First-principles data

Q: What does r²SCAN+rVV10 give for the Pt(111)/wz-Al0.67Sc0.33N(0001)/Pt(111) heterostructure under short-circuit conditions (8 cation planes thick, ordered alloy with zigzag chains of the rarer cation, fcc Pt strained to fit the film, abrupt single-domain model, polarized from bottom to top, with one added N atom in the layer of cation plane 4 from the bottom, one per 55 Å², neutral cell, planes counted from the interface that the polarization points away from) (remark: not checked against measurements)?
A: The defect-induced Δ(E_band − E_F) in cation plane 1 is 0.14 eV, the defect-induced Δ(E_band − E_F) in cation plane 2 is 0.29 eV, the defect-induced Δ(E_band − E_F) in cation plane 3 is 0.35 eV, the defect-induced Δ(E_band − E_F) in cation plane 4 is 0.45 eV, the defect-induced Δ(E_band − E_F) in cation plane 5 is 0.28 eV and the defect-induced Δ(E_band − E_F) in cation plane 6 is 0.25 eV.

Q: What does r²SCAN + harmonic transition-state theory give for diffusion of interstitial P in Ti2AlC (P63/mmc, hexagonal) (in the slowest direction, along [001]) (remark: not checked against measurements; most of the impurity would be trapped at vacancies, so a measured diffusivity would be lower)?
A: The log10 of the diffusion coefficient in m²/s at 100 °C is -82.2, the log10 of the diffusion coefficient in m²/s at 400 °C is -48.2, the log10 of the diffusion coefficient in m²/s at 800 °C is -32.4, the activation energy for diffusion from the Arrhenius slope at 400 °C is 5.66 eV and the log10 D_0 (D_0 in m²/s, T = 400 °C) is -5.8.

Task: estimate the PBEsol on HSE06 geometries result for a defect pair of B substituting for Si and an O-site vacancy in zircon-type hafnium silicate (charge 0, spin 1/2, about Cs symmetry, nucleus: Hf with 8 O at 2.12 to 2.29 Å, 6.58 Å from the atom with the most spin).
Answer: net spin within the atom's Voronoi cell 0.005 electrons

Q: What does r²SCAN+rVV10 give for the etch step (*Ge)(*Si)(*SiH)GeH + H2O2(g) → (*Ge)(*SiH)GeH(OH) + *Si(OH) (H2O2 breaking the Ge-Si back bond) on Si0.5Ge0.5(100)-2×1 with one H saturating the dangling bond of each dimer atom (at the Ge that starts bonded to H at 1.54, Si at 2.40, Si at 2.46 and Ge at 2.44 Å, whose 2.40 Å bond breaks, 1.22 nm² cell) (remark: not checked against measurements; one random arrangement of the alloy)?
A: The relative energy of the product (separated reactants = 0) is -3.58 eV.

Q: What does harmonic transition-state theory on RPBE//rev-vdW-DF2 give for the reaction Ru(CH2CHCH2)2(cod)* → Ru(CH2CHCH2)(cod)* + CH2CHCH2* on Ru(0001) precovered with 7.5 NH per nm² (1.59 nm² cell, cod: 1,5-cyclooctadiene) (remark: the layer has a lower arrangement that the search missed; may be too fast, as any rise to the separated fragments isn't counted)?
A: The log10 γ (reaction probability per gas-phase collision with the surface, no blocking by the layer, 300 °C) is -22.7.

Q: What does hybrid DFT (HSE06) give for a defect pair of substitutional In and interstitial Ni in silicon (Si) (charge 0, spin 1/2, about Cs symmetry, nucleus: Si with 4 Si at 2.34 to 2.36 Å, 4.51 Å from the atom with the most spin, mean of 2 alike) (remark: rough, as it's sensitive to the k-mesh; the isotropic part lacks core polarization)?
A: The ²⁹Si A-tensor principal component of least magnitude is -4.37 MHz, the median-magnitude eigenvalue of A(²⁹Si) is -5.16 MHz and the ²⁹Si principal hyperfine coupling constant of largest magnitude is -10.2 MHz.

Q: What does DFT (r2SCAN) give for an In atom (bonded to 6 O; 3.18 Å from the defect) at interstitial H (charge -1; as H on metal; nearest metals Zn at 1.9 Å, In at 1.9 Å, In at 2.1 Å, In at 3.1 Å and In at 3.2 Å) in amorphous In-Ga-Zn-O (In:Ga:Zn = 3:1:1) (remark: not checked against measurements; a learned potential made the glass; usually not the lowest form at this charge; includes a lasting rearrangement of the glass; without the cell's charged background, about 0.2 eV higher per unit of positive charge; with the core hole its sign may differ)?
A: The In 1s binding energy shift in the initial-state approximation, relative to the In mean in the pristine film is 0.00 eV and the In 1s binding energy shift in the initial-state approximation, relative to the same atom without the defect is 0.22 eV.

Q: What does B3LYP-D4/C-PCM give for HF2⁻/NH4⁺ etching of the Ge-H bond of GeH3-H in water (3 further explicit waters, etchant at 1 mol/L, its parts already together, direct path with no adduct) (remark: this method missed its lab check; ωB97M-V's barriers for Ge and SiGe are far above those from measured etch rates)?
A: The Gibbs free energy increase at 25 °C between the two points that define the ωB97M-V barrier is 128.2 kJ mol⁻¹.

Q: What does DFT (r2SCAN) give for interstitial Cl in 4H-SiC (P63mc) (4H polytype, charge +1)?
A: The distance from Cl to each of its 2nd to 3rd closest Si neighbors is 2.43 Å and the radial force constant k_r between Cl and each of the 2nd to 3rd closest neighbouring Si atoms is 4.6 eV/Å².

Q: What does r²SCAN on r²SCAN+rVV10 geometries give for an unsupported 6-cation-layer ZrO2 (-111) slab cleaved from the monoclinic P21/c phase (with 2 H2O taken up on each face, doped with 2 La for Zr and 1 O vacancy per 44 Å² cell, dopants in the outermost cation layer) (remark: not checked against measurements; includes a lasting rearrangement of the host; sensitive to the arrangement of H)?
A: The ΔE_vac(doped) − ΔE_vac(undoped) with ΔE_vac taken as dopant-side face minus far face is -0.34 eV.

Q: What does transition-state theory on RPBE with PBEsol's prefactor give for a single Ag adatom at a B step (with a triangular microfacet) of Rh(111) (remark: the same calculation in r2SCAN+rVV10 missed its lab check on barriers)?
A: The k_hop,down per path (T = 25 °C) is 850000 s⁻¹, the k_hop,down per path (T = 100 °C) is 1.5e+07 s⁻¹, the k_hop,down per path (T = 250 °C) is 3.9e+08 s⁻¹ and the k_hop,down per path (T = 400 °C) is 2.4e+09 s⁻¹.

Q: What does r²SCAN+rVV10 give for the reaction P=O + HCl → P(Cl)-OH of one molecule with one P=O bond in borophosphosilicate glass (BPSG) with 3 B and 2 P atoms per 14 Si atoms (Si28B6P4O75 cell) (at one 1.45 Å bond picked as typical, with the attacked P bonded to O at 1.45, O at 1.57, O at 1.57 and O at 1.58 Å, and the double bond's O to 1 P) (remark: not checked against measurements; the glass is a bond-switching model)?
A: The reactant complex energy with respect to the isolated molecule and the empty glass is -0.59 eV.

Task: estimate the HSE06 on r²SCAN geometries result for a Zn atom (bonded to 4 O; to 5 O without the defect; 3.69 Å from the defect) at an O vacancy holding one H (charge +1; as H on metal; the missing O was bonded to 4 Zn; nearest metals Zn at 1.9 Å, Zn at 1.9 Å, Zn at 1.9 Å, Zn at 2.2 Å and Ga at 3.4 Å) in amorphous In-Ga-Zn-O (In:Ga:Zn = 5:1:6) (remark: such values missed their lab check; a learned potential made the glass).
Answer: zinc-67 quadrupolar coupling C_Q -15.6 MHz

Q: What does HSE06 + transition-state theory with r²SCAN prefactors give for hydrogen interstitial defect in amorphous In-Ga-Zn oxide of metal composition In:Ga:Zn = 1:3:6 (154-atom sample no. 7) (remark: a learned potential made the glass; the activation energy is too high, to judge by measurements)?
A: The lg(D / cm² s⁻¹) at 100 °C for q = +1 is -15.7, the lg(D / cm² s⁻¹) at 200 °C for q = +1 is -12.6, the lg(D / cm² s⁻¹) at 300 °C for q = +1 is -10.6 and the lg(D / cm² s⁻¹) at 400 °C for q = +1 is -9.3.

Task: estimate the optB88-vdW//rev-vdW-DF2 result for the reaction [CH3][N]1[SiH2]2[N]([CH3])[C]12[CH3]* → cyclo[C(CH3)N(CH3)SiH2N(CH3)]* on Ni/Si-terminated NiSi(010) (axes b < a < c) (remark: not checked against measurements; a bond is so stretched that an adsorbate may be little more than its pieces).
Answer: Δ_rE for separately adsorbed species -0.27 eV

Task: estimate the r²SCAN molecular dynamics result for the recoil ejection of O from the surface of clean MgO(100) after replacing O with 2 F at 11.4 nm⁻² (kick along the outward normal to the O atom, which has 4 O-Mg bonds to the surface and lies 2.09 Å below the highest atom, 1.41 nm² cell at 0 K) (remark: not checked against measurements; it probably has to squeeze past another atom; from the kinematics of one elastic head-on hit from behind, so not a sputtering threshold).
Answer: He ion energy at which the maximum energy transfer equals the threshold recoil energy 21.3 eV, Ne ion energy at which the maximum energy transfer equals the threshold recoil energy 13.8 eV, Ar ion energy at which the maximum energy transfer equals the threshold recoil energy 16.7 eV, Kr ion energy at which the maximum energy transfer equals the threshold recoil energy 25.3 eV, Xe ion energy at which the maximum energy transfer equals the threshold recoil energy 35.2 eV and threshold incident electron energy E_th for knock-on ejection 91.1 keV

Task: estimate the LC-ωPBE-D3(BJ)/SMD//B3LYP-D4 result for Si-O bond cleavage in the borosilicate glass cluster model Si(OH)3-OB(OH)2 by HF together with H3PO4 in aqueous solution (3 further explicit waters, etchant at 1 mol/L, its parts already together, associative path) (remark: this method missed its lab check; the change with temperature is unreliable).
Answer: log10 of the pseudo-first-order Eyring rate constant per bond in s⁻¹ at 80 °C and 1 mol/L preassociated etchant 1.3 and log10 of the pseudo-first-order Eyring rate constant per bond in s⁻¹ at 160 °C and 1 mol/L preassociated etchant 1.4

Q: What does DFT (r2SCAN) give for AlAs (F-43m) at a substitutional Si doping level of 6.8×10²⁰ cm⁻³ (As-site dopant fraction x = 3.12%) (periodic array of neutral dopants, at the undoped r2SCAN lattice, no spin-orbit coupling) (remark: not checked against measurements)?
A: The number of delocalised holes introduced per dopant is 1.

Q: What does LAK on r²SCAN geometries give for an In atom (bonded to 5 O; to 6 O without the defect; 2.38 Å from the defect) at an O vacancy (charge +2; the missing O was bonded to 1 In and 4 Zn; nearest metals Zn at 2.0 Å, Zn at 2.1 Å, Zn at 2.3 Å, In at 2.4 Å and Zn at 3.0 Å) in a-In-Zn-O (cation ratio In:Zn = 1:3) (remark: such values missed their lab check, which had only other elements; a learned potential made the glass; includes a lasting rearrangement of the glass; the sign means little, as η is near 1)?
A: The ¹¹⁵In quadrupolar coupling constant C_Q is 111 MHz.

Task: estimate the DFT (r2SCAN) result for rutile GeO2 (P42/mnm) containing 2.2×10²¹ cm⁻³ substitutional Cl on O sites (3.12% site fraction) (periodic array of neutral dopants, at the undoped r2SCAN lattice, no spin-orbit coupling) (remark: not checked against measurements).
Answer: Fermi energy above the conduction band edge for jellium doping of the pure host to the same electron density 1.572 eV

Task: estimate the PBE0-D3(BJ)//ωB97X-D3(BJ) result for the gas-phase ligand exchange Ni(CH2CHCH2)Cp + SiCl(CH3)3 → NiCpCl + Si(CH2CHCH2)(CH3)3 (remark: not checked against measurements; DFT didn't confirm the whole path; part of the path wasn't followed, so the barrier may be higher).
Answer: activation enthalpy ΔH‡ at 298 K relative to separated reactants (singlet pathway) 144.1 kJ mol⁻¹

Q: What does r²SCAN on HSE06 geometries give for B on Ga's site next to Li on Ga's site in wurtzite GaN (P63mc) (charge -1, spin 1/2, about C1 symmetry, nucleus: Ga with 4 N at 1.93 to 2.01 Å, 2.01 Å from the atom with the most spin)?
A: The ⁶⁹Ga quadrupole coupling constant is 18.1 MHz and the net spin within the atom's Voronoi cell is -0.008 electrons.

Task: estimate the DD-RSH-CAM result for Ag substituting for In in InAl3P4 (P-43m, cubic) (an ordered alloy).
Answer: nearest-neighbor Ag-P distance (charge state +1) 2.52 Å, displacement of Ag from the lattice site in charge state +1 0.00 Å, nearest-neighbor Ag-P distance (charge state 0) 2.46 Å, displacement of Ag from the lattice site in charge state 0 0.07 Å, nearest-neighbor Ag-P distance (charge state -1) 2.48 Å and displacement of Ag from the lattice site in charge state -1 0.02 Å

Q: What does HSE06 (relaxed in HSE06) give for amorphous indium titanium oxide (In:Ti = 5:1 in atomic ratio) with interstitial hydrogen (mean over sites) (remark: a learned potential made the glass; not checked against measurements; some of its traps are shallow in r2SCAN, and may ionise in a larger cell)?
A: The reaction energy ΔE for converting the hydride to OH beside two trapped electrons in the -1 charge state is -0.65 eV.

Task: estimate the r²SCAN+rVV10 result for antipolar o-HfO2 (Pbca) with 9.38% of cation sites occupied by Ga and 9.38% by V (stress-free, one quasi-random Hf26Ga3V3O64 cell).
Answer: effective coordination of Ga atoms 5.2, average bond length l_av of Ga 2.001 Å, effective coordination of Hf atoms 6.8, average bond length l_av of Hf 2.126 Å, effective coordination of V atoms 4.6 and average bond length l_av of V 1.855 Å

Q: What does r²SCAN+rVV10 give for a free-standing (101) film of 8 cation layers cut from polar orthorhombic (Pca21) HfO2 (polar axis c, with 1 × (O replaced by 2 Cl) on each face per 36 Å² cell) (remark: not checked against measurements; it may have no barrier to the lower form; only metastable)?
A: The expansion (+) or contraction (−) of the 7–8 cation layer spacing relative to bulk (numbering starts at the face the polarization points toward) is -7.3 %.

Task: estimate the harmonic transition-state theory on RPBE//rev-vdW-DF2 result for HCOOH* → HCOO* + H* on Mo(110) already carrying 3.6 × 10¹⁴ PF3/cm² (1.12 nm² cell) (remark: any barrier to entering the layer is left out).
Answer: log10 γ (reaction probability per gas-phase collision with the surface, no blocking by the layer, 300 °C) -2.9

Task: estimate the PBEsol on r²SCAN+rVV10 geometries result for the short-circuited W(110)/Pca2_1-Hf0.5Zr0.5O2(001)/W(110) heterostructure (8 cation planes thick, ordered alloy, bcc W strained to fit the film, abrupt single-domain model, polarization counted from cubic fluorite, with Mo in place of all the outermost cations and 1 O added for each outermost cation at its top interface, polarized toward the top interface) (remark: not checked against measurements).
Answer: out-of-plane electric field E_film (negative if opposed to the polarization P) 3.3 MV/cm

Task: estimate the rev-vdW-DF2 result for the reaction Ni(CH2CHCH2)(Cp)* → Ni(CH2CCH2)(Cp)* + H* on Ni-terminated δ-Ni2Si(100) (axes b < a < c) precovered with 1.9 CH2CHCH2 per nm² (1.05 nm² cell) (remark: this method missed its lab check on clean surfaces' barriers; the layer rearranges into a higher form than its reference, and a lower one may exist; an adsorbate's ring lies on the surface, and has nearly left its metal; close to its periodic image, so may depend on the cell's size; DFT didn't follow the whole path).
Answer: energy barrier for the surface reaction from the adsorbed initial state 1.21 eV

Task: estimate the r²SCAN with HSE06 band edges result for Si on O's site in rutile GeO2 (P42/mnm) (remark: an unsure finite-size correction).
Answer: E_ZPL (electron capture, initial charge +6) 2.18 eV, relaxation energy for electron capture in charge state +6 0.96 eV, average phonon energy for electron capture in charge state +6 46 meV, Huang–Rhys factor (lower bound) for electron capture in the +6 charge state 20.9, classical ΔE_b for nonradiative electron capture at charge +6 0.39 eV and full width at half maximum of the emission band at 300 K for electron capture at charge +6 0.58 eV

Task: estimate the HSE06-D3(BJ)//r²SCAN+rVV10 result for the reaction Zr(tfac)3* + F* → Zr vacancy + ZrF(tfac)3(g) (tfac = trifluoroacetylacetonate) at a top Zr atom (originally bonded to 6 F; already out on the surface, 6.4 Å from its lattice site) on fluorinated monoclinic ZrO2(-111), with 18.0 F per nm² (in a rebuilt form of the surface, 1.33 nm² cell) (remark: not checked against measurements; crowded by its periodic images; includes a rearrangement of the surface; the surface has many rebuilt forms, and lower ones may exist; the surface is metastable, as it has a lower form).
Answer: E_des of the etch product 3.56 eV

Task: estimate the r²SCAN+rVV10 result for a shorted capacitor of wurtzite AlN (0001) between Cr(001) electrodes (8 cation planes thick, bcc Cr strained to fit the film, abrupt single-domain model) (remark: the same calculation in HSE06 missed its lab check; sensitive to spin).
Answer: n-type SBH (polarization away from the interface) 2.35 eV, electron SBH at the interface on the head side of the polarization vector 2.36 eV, p-type SBH (polarization away from the interface) 2.58 eV and hole Schottky barrier height with polarization pointing toward the interface 2.57 eV